ωB97M-V//r2SCAN+rVV10 run on amorphous SiO2 with 4.1 OH per 100 Å² of surface, tetrakis(dimethylamido)hafnium adsorbed on a full inhibitor layer of butylphosphonic acid (bound by BuPO3H2 + OH* → PC4H10O3* + H2O; 3.4 per nm²), less one molecule per cell,, 1.45 nm² cell (remark: not checked against measurements; one patch of a glass that a learned potential made; the slab has a lower form) finished: molecular ΔE_ads (negative for binding) = -1.54 eV
r2SCAN+rVV10 run on bare Ru(0001) slab, tricarbonyl(1,3-cyclohexadiene)ruthenium adsorbed on a full inhibitor layer of acetylacetone (enol) (bound by Hacac → C5H7O2* + ½ H2; 2.5 per nm²), 1.57 nm² cell (remark: not checked against measurements) finished: molecular ΔE_ads (negative for binding) = -0.79 eV
optB88-vdW//r2SCAN+rVV10 run on bare W(110) slab, tetrakis(dimethylamido)zirconium adsorbed on a full inhibitor layer of butanethiol (bound by BuSH → C4H9* + S* + ½ H2; 2.7 per nm²), 1.48 nm² cell (remark: not checked against measurements) finished: molecular ΔE_ads (negative for binding) = -0.97 eV
ωB97M-V//r2SCAN+rVV10 run on a-Si3N4 surface bearing 4.3 NH2 groups and 4.3 NH groups per nm², bis(ethylcyclopentadienyl)ruthenium adsorbed on a full inhibitor layer of butylamine (bound by BuNH2 → C4H11N*; 1.7 per nm²), less one molecule per cell,, 1.16 nm² cell (remark: not checked against measurements; one patch of a glass that a learned potential made; the slab has a lower form) finished: molecular ΔE_ads (negative for binding) = -1.19 eV